Simulation summary

* indium zinc oxide (amorphous, 1 In per 3 Zn), O atom (neighbours Zn at 1.95 Å (which has 4 O), Zn at 2.12 Å (4 O), In at 2.19 Å (5 O), In at 2.35 Å (6 O); 2.2 Å from the defect) at an O vacancy (charge +2; the missing O was bonded to 1 In and 4 Zn; nearest metals Zn at 2.0 Å, Zn at 2.1 Å, Zn at 2.3 Å, In at 2.4 Å and Zn at 3.0 Å): HSE06 on r²SCAN geometries (remark: such values missed their lab check; a learned potential made the glass; includes a lasting rearrangement of the glass) electric quadrupole coupling constant C_Q of the O-17 nucleus 2.83 MHz, quadrupolar asymmetry parameter ηQ 0.59
* monoclinic HfO2(010) between TiN(001) electrodes, O atom (bonded to 3 Hf at 1.97 to 2.78 Å; 3.0 Å from the defect's centre; 4.5 Å into the monoclinic HfO2(010) from the electrode's outer plane) at interstitial O (4.1 Å into the monoclinic HfO2(010) from the electrode's outer plane) in a stack: r²SCAN ΔSCF (remark: atoms' shifts narrowly missed their lab check; one small model of the interface; the stack has a lower, rebuilt form; includes a wider rearrangement of the stack; atoms move off their sites; the shift's zero is unsure by a few tenths of an eV) O 1s core-level shift relative to the mean binding energy 3 to 5.5 Å from the metal in defect-free monoclinic HfO2(010) -0.65 eV
* hafnium zirconium oxide (HfZrO4) (space group Pc, #7), Pt-on-Hf substitution, polar orthorhombic phase, Hf and Zr in alternate (001) planes, charge -1, spin 1/2, about C1 symmetry, nucleus: O with 1 Pt at 2.07 Å, 2 Zr at 2.18 to 2.27 Å and 1 Hf at 2.26 Å, 2.07 Å from the atom with the most spin: r²SCAN on HSE06 geometries (remark: in a test radical the isotropic part was over 25% off the all-electron value) a_iso(¹⁷O) -7.94 MHz, anisotropic part b of the ¹⁷O hyperfine interaction (A∥ = a_iso + 2b) -2.28 MHz
* reaction Ni(iPr-amd)2* → Ni(CH3CH(CH3)NC(CH2)NCH(CH3)CH3)(iPr-amd)* + H* on Ni/Si-terminated NiSi(111) precovered with 1.3 N(CH3)2 per nm², 1.54 nm² cell, iPr-amd: N,N'-diisopropylacetamidinate: harmonic transition-state theory on r²SCAN+rVV10//rev-vdW-DF2 (remark: the same calculation in rev-vdW-DF2 missed its lab check on clean surfaces' barriers; the layer rearranges into a higher form than its reference, and a lower one may exist; may be too fast, as any rise to the separated fragments isn't counted) log10 of the forward rate constant in s⁻¹ at 200 °C 1.6, log10 of the forward rate constant in s⁻¹ at 300 °C 3.5, log10 of the forward rate constant in s⁻¹ at 400 °C 4.8
* alpha-quartz GeO2 (space group P3_121, #152), F-on-O substitution paired with a Si-on-Ge substitution, C1-symmetric defect with net charge +1: RPBE at r²SCAN's lattice F–Si bond length at the defect 1.604 angstrom
* indium zinc oxide (amorphous, 1 In per 1 Zn), O atom (neighbours Zn at 1.92 Å (which has 4 O), Zn at 2.00 Å (5 O), In at 2.09 Å (5 O), Zn at 2.16 Å (6 O)), defect-free, melt-quenched sample 6, broadened by 1 eV, energy scale aligned to the experimental peak of ZnO: r²SCAN with a full core hole (remark: not checked against measurements; a learned potential made the glass) oxygen K-edge photoabsorption cross section at peak 1 of 2 1.08 Mb, O K-edge absorption cross section at the 2nd of 2 peaks 0.94 Mb
* monoclinic ZrO2 (space group P2_1/c, #14), Y-on-Zr substitution paired with the H interstitial, charge -1, spin 1/2, about C1 symmetry, nucleus: Y with 7 O at 2.16 to 2.36 Å, part of the defect, 4.25 Å from the atom with the most spin: HSE06 hybrid DFT (remark: this charge is never the stable one) net spin within the atom's Voronoi cell 0.000 electrons
* C2H6 on wurtzite ZnO(0001) hydroxylated with 5.6 bridging OH per square nanometre, molecular adsorption, coverage 0.92 nm⁻²: r²SCAN+rVV10 (remark: the slab has an unscreened polarization field) shortest non-bonded adsorbate H to surface Zn distance 2.64 angstrom, largest change in C-H bond length on adsorption 0.003 angstrom, maximum change in C–C bond length upon adsorption 0.001 angstrom
* GaMe3 adsorbed on bare α-Al2O3(1-102), molecular adsorption, coverage 0.82 nm⁻²: r²SCAN+rVV10 surface deformation energy 0.47 eV, adsorbate deformation energy 0.83 eV, interaction energy between the distorted adsorbate and distorted surface -3.15 eV, nonlocal vdW term of the adsorption energy -0.46 eV
* indium zinc oxide (amorphous, 1 In per 5 Zn), O atom (bonded to 4 Zn; 3.12 Å from the defect) at an O vacancy holding one H (charge +1; as H on metal; the missing O was bonded to 2 In and 2 Zn; nearest metals Zn at 2.0 Å, In at 2.2 Å, Zn at 2.3 Å, In at 2.4 Å and In at 2.8 Å): HSE06 on r²SCAN geometries (remark: such values missed their lab check; a learned potential made the glass; the sign means little, as η is near 1) electric quadrupole coupling constant C_Q of the O-17 nucleus -3.10 MHz
* C2H4 adsorbed on Al-terminated D023-ZrAl3(110): rev-vdW-DF2 (remark: this method missed its lab check on binding energies) G_ads (harmonic), 10 Pa, 200 °C 0.18 eV, G_ads (harmonic), 10 Pa, 300 °C 0.43 eV, G_ads (harmonic), 10 Pa, 400 °C 0.67 eV
* a-Y2Si2O7, one H2O molecule: r²SCAN+rVV10 (remark: not checked against measurements; a learned potential made the glass; for the intact gas, which may also react with the glass; in some cells the gas reacts beyond the saddle, or a lower path may be missing, or what the saddle joins is unconfirmed, or the barrier is only a lower bound for its path, or one of the path's saddles is unconfirmed, so the barrier may be too low, or the top is approximate, as no saddle converged) activation energy for permeation, from the gas phase to the top of the easiest path through the glass (median of 5 cells) 1.22 eV, permeation activation energy EP including zero-point energy (highest point of the easiest path across the glass, gas-phase reference, 5-cell median) 1.34 eV, median of ETS − E_min for diffusion over 5 cells (TS: highest point of the easiest path through the glass, min: lowest-energy site) 2.33 eV, migration energy Em including zero-point energy (highest point of the easiest path across the glass, relative to the most stable site, 5-cell median) 2.34 eV